First-principles data

gamma-MoC [P6̄m2], ε_[11̄00] = -2%, uniaxial by LDA -> electronic density of states near the Fermi level (within about 0.2 eV) 0.207 states/eV per atom, mean Fermi velocity ⟨vF⟩ 5.770 10⁵ m/s, elastic strain energy 8.341 meV per atom, uniaxial stress (+ tensile, − compressive) -12.93 GPa
Hf₃NbCu₄ [P4/mmm] by LDA -> electronic density of states near the Fermi level (within about 0.2 eV) 1.136 states/eV per atom
EuNiGa₆ [P4/mmm] by r²SCAN -> electronic density of states near the Fermi level (within about 0.2 eV) 0.330 states/eV per atom, G_Hill 41.95 GPa, Young's modulus (Voigt–Reuss–Hill average) 107.4 GPa, C11 145.6 GPa, C12 33.52 GPa, C13 57.39 GPa
hcp Y by HSE06 -> electronic density of states near the Fermi level (within about 0.2 eV) 1.687 states/eV per atom, mean Fermi velocity ⟨vF⟩ 2.957 10⁵ m/s
Ga₃AlNSb₃ [R3m] by r²SCAN -> electronic density of states near the Fermi level (within about 0.2 eV) 0.129 states/eV per atom
Pd₅Cu₃ [P4/mmm], strained +1.5% in shear between [100] and [001] by OFR2 -> electronic density of states near the Fermi level (within about 0.2 eV) 1.103 states/eV per atom
Zr₂TaS₅Te [Cm], under biaxial strain of -1% in the (001) plane by HSE06+D3(BJ) (remark: doubtful) -> electronic density of states near the Fermi level (within about 0.2 eV) 0.321 states/eV per atom
CaNiSi₃ [Cmmm] by PBEsol -> electronic density of states near the Fermi level (within about 0.2 eV) 0.320 states/eV per atom, G_Hill 72.12 GPa, Young's modulus (Voigt–Reuss–Hill average) 176.2 GPa, isotropic Poisson ratio (VRH) 0.222, polycrystalline longitudinal elastic wave velocity vl 7.368 km s⁻¹, shear sound speed (polycrystalline) 4.406 km s⁻¹